Crystal, System, Method, Remark, Quadrupole coupling C_Q of ¹⁷O [MHz]
low-density a-InGaZnO4 (ρ = 4.75 g/cm³), "O atom (bonded to 1 In, 1 Ga and 1 Zn at 1.83 to 2.13 Å), quenched sample no. 5, free of defects", r2SCAN with semicore states, "such values missed their lab check; a learned potential made the glass; the sign means little, as η is near 1", 3.18